First-principles data

- oxygen vacancy near the a-Al₂O₃/a-SiO₂ interface, 4.4 Å into the amorphous Al2O3 from interface 1, at a site bonded to 3 Al: HISS (remark: one site in one model; the same calculation in HSE06 missed its lab check) effective Hubbard correlation energy U of the defect at charge -1 -0.21 eV